Calculated properties

RPBE on rescaled r2SCAN geometries run on Ni₂Al₃ (space group P-3m1), I interstitial defect (Iᵢ), I on the Al site with the host atom pushed off it, p(HI) = p(H₂) = 1 bar, assuming no compound formation (remark: not checked against measurements; the lowest interstitial has a host atom off its site, which may take a high barrier to reach; in the undisturbed crystal it would dissolve less, bind to vacancies much more strongly and perhaps move faster) finished: log10 of the equilibrium concentration of dissolved I in atoms per host atom at 100 °C = -65.0, log10 of the equilibrium concentration of dissolved I in atoms per host atom at 400 °C = -38.1, log10 of the equilibrium concentration of dissolved I in atoms per host atom at 800 °C = -25.5